Simulation summary

Al2Te3 (#109)
functional: HSE
theoretical band gap: 2.31 eV
observed: Al2Te3 (hexagonal, P63mc): band gap = 2.3 eV

ThSi2-type Si2Y, biaxial ε_∥ = +2.4%, (001) plane
functional: HSE
theoretical band gap: 0.00 eV
observed: unstrained Si2Y (phase not stated): band gap = 0 eV (metallic, no gap)

CuFePd2 (#139), udud magnetic order
functional: HSE
theoretical band gap: 0.00 eV

CdSn2Se2Te (I4/mmm)
functional: GGA-PBEsol
theoretical band gap: 0.00 eV

Cu3Se4V (#44)
functional: HSE
theoretical band gap: 0.00 eV

CsBrF6 (R-3m), -3% uniaxial strain along [0001]
functional: HSE
theoretical band gap: 5.23 eV

C8H26Al2N4 (P-1), at 1.5 GPa
functional: GW (G₀W₀@r2SCAN)
theoretical band gap: 6.19 eV

Br3ClK2Pd (#38)
functional: DD-r2SCANH
theoretical band gap: 4.37 eV